Calculated properties

C5OZr6 (C2/m, no. 12) by HSE => volume 12.7 Å³ per atom
hexagonal Gd2O2S (P-3m1), (10-11) surface, 5.9 Å film by HISS (remark: doubtful: it includes the strain energy of another functional's geometry) => surface energy 1.77 J m⁻²
C3Ga2N3V8 (P-3m1, no. 164), B on the C site (B_C) (site 1 of 2), doped with 11.1% boron by DFT-LDA => N(E) within ~0.4 eV of E_F 0.623 states/eV per atom
B2PbSe4 (I422, no. 97), (100) slab, t_film = 7.4 Å by GW (G₀W₀@r²SCAN) => theoretical electronic band gap 2.76 eV
InPtRhSc (I-4m2, no. 119), (100) slab, t_film = 12.8 Å by HSE => E_vac − E_F 3.96 eV
Ge2K2O7Sr2 (P-3, no. 147) by r²SCAN (remark: doubtful) => hole conductivity effective mass (directional harmonic mean) 4.120 m₀
MnAu4Ag (P4/mmm), (101) surface, 6.3 Å film by HSE (remark: not the ground state) => net spin moment 0.77 μB/atom
PdAg5Sn2 (P3m1) by GGA-PBEsol => E_f 0.01 eV atom⁻¹
Sr2Ag2Ga (C2/c), (100) surface, 15.0 Å film by GGA-PBEsol => E_vac − E_F 2.47 eV
AuLa2P4Pd3 (P-4m2, no. 115), neutral P antisite on the Au site (P_Au), calculated in a cell of 40 atoms by r²SCAN => N(E) within ~0.4 eV of E_F 0.337 states/eV per atom
Ca2Pd3AuGa4 (P-4m2), neutral Pd-on-Ga antisite (site 3 of 3), 30-atom cell by GGA-PBEsol => N(E) within ~0.4 eV of E_F 0.482 states/eV per atom
Fe2NiTe2, two-dimensional crystal by GGA-PBEsol => N(E) within ~0.4 eV of E_F 0.842 states/eV per atom, spin polarisation in the vicinity of the Fermi level -29.38 %, largest local magnetic moment (spin contribution) 2.250 μB
B4HfTi2 (Immm, no. 71), Zr on the Ti site (Zr_Ti), 1-in-10 replacement by r²SCAN => cell parameter a 3.101 Å, b 3.379 Å, lattice parameter c 14.01 Å, average of the 7 shortest interatomic distances from the doping site 2.459 Å, volume change per atom 1.677 %
P2S3 (Pmn21), sheet, 4 layers by r²SCAN+D3(BJ) => average electron effective mass 1.21 m₀
GeNbPt (P21/m, no. 11), (010) slab, t_film = 3.9 Å by r²SCAN+SOC => N(E) within ~0.2 eV of E_F 0.712 states/eV per atom
FeNbO6Pb2 (Fm-3m, no. 225) by PBEsol+SOC => net spin moment 0.49 μB/atom